Calculated properties

Crystal  Space group  Case  Functional  Formation energy [eV]
Mo4Nb2Hf26C19N13  Pmmm  neutral V(N) defect, μ_N at the N-rich limit  DFT-r2SCAN  1.18
Al13AgNa2Te20  P1  neutral V(Al) defect, μ_Al at the Al-rich limit  DFT-r2SCAN  0.32